Computed values

## TaNb<sub>7</sub>AlGaGe<sub>2</sub> in P1, #1
PET-MAD-S 1.6 (machine-learned potential) results
bulk modulus: 163 GPa

## RaAu<sub>2</sub>Cl<sub>6</sub> in Immm, #71
r²SCAN results
bulk modulus: 31 GPa

## PbSnSeS in C2/m, #12
GGA-PBEsol results
bulk modulus: 57 GPa

## BAl<sub>2</sub>PAs<sub>2</sub> in I-4m2, #119
LDA results
bulk modulus: 97 GPa

## Nb<sub>2</sub>TiSiC<sub>4</sub> in P3m1, #156
GGA-PBEsol results
bulk modulus: 194 GPa

## YScInN3 in I4mm
PET-OMat-S (machine-learned potential) results
bulk modulus: 160 GPa

## FrAgCu<sub>2</sub>Te<sub>2</sub> in C2/m, #12
GGA-PBEsol results
bulk modulus: 16 GPa

## Ag<sub>2</sub>PbGeS<sub>2</sub>Se<sub>2</sub> in C2, #5
r²SCAN results
bulk modulus: 36 GPa

## Ga<sub>2</sub>SiTe in I-42d, #122
GGA-PBEsol results
bulk modulus: 57 GPa

## In<sub>3</sub>AlSb<sub>3</sub>As in Pmm2, #25
HSE results
bulk modulus: 50 GPa

## In<sub>2</sub>PbCl<sub>6</sub> in R3, #146
GGA-PBEsol results
bulk modulus: 9 GPa

## Zn<sub>3</sub>HgS<sub>2</sub>Se<sub>2</sub> in C2, #5
MACE-MPA-0 (machine-learned potential) results
bulk modulus: 57 GPa

## Sr<sub>2</sub>Co<sub>3</sub>Ge in R-3m, #166
GGA-PBEsol results
bulk modulus: 79 GPa

## Ga5N3P2 in R-3m
PET-OMAD-S (machine-learned potential) results
bulk modulus: 147 GPa

## SrCaAu<sub>2</sub>As<sub>2</sub> in Imm2, #44
SevenNet-l3i5 (machine-learned potential) results
bulk modulus: 53 GPa

## SrPd<sub>2</sub>As<sub>2</sub> in I4/mmm, #139
PET-OMAD-S (machine-learned potential) results
bulk modulus: 85 GPa

## In<sub>2</sub>Ga<sub>2</sub>PSbAsN in Pm, #6
GGA-PBEsol results
bulk modulus: 68 GPa

## AgZn<sub>2</sub>GaO<sub>4</sub> in I-42m, #121
SevenNet-0 (machine-learned potential) results
bulk modulus: 118 GPa

## HfZrC in P3m1
GGA-PBEsol results
bulk modulus: 132 GPa

## MgCu4In in F-43m
GGA-PBEsol results
bulk modulus: 115 GPa

## Y3SnAs4 in Pm-3m
PET-OMAD-S (machine-learned potential) results
bulk modulus: 75 GPa

## Hf<sub>2</sub>NbZn in P4/mmm, #123
PET-OMAD-S (machine-learned potential) results
bulk modulus: 109 GPa

## RbTlO<sub>2</sub> in R3m, #160
GGA-PBEsol results
bulk modulus: 78 GPa

## Na<sub>2</sub>ZrCl<sub>6</sub> in R-3, #148
rVV10 results
bulk modulus: 16 GPa

## TlHSe in P-1, #2
rVV10 results
bulk modulus: 11 GPa

## MgAg<sub>2</sub>GeS<sub>4</sub> in P-42m, #111
GGA-PBEsol results
bulk modulus: 65 GPa

## MnPd<sub>5</sub> in P-62m, #189
GGA-PBEsol results
remark: not the ground state
bulk modulus: 184 GPa

## BaSrPd<sub>2</sub>Ga<sub>2</sub> in P-3m1, #164
HSE results
bulk modulus: 43 GPa

## Ca<sub>2</sub>Pd in I4/mmm, #139
SevenNet-0 (machine-learned potential) results
bulk modulus: 27 GPa

## Fr<sub>2</sub>CsK<sub>3</sub>I<sub>6</sub> in C2/m, #12
PET-MAD-S 1.6+D3(BJ) (machine-learned potential) results
bulk modulus: 10 GPa

## Tb2Mn3CoSi4 in C222
PET-OMat-S (machine-learned potential) results
bulk modulus: 127 GPa

## Ir<sub>5</sub>Rh<sub>3</sub> in P4/mmm, #123
GGA-PBEsol results
bulk modulus: 352 GPa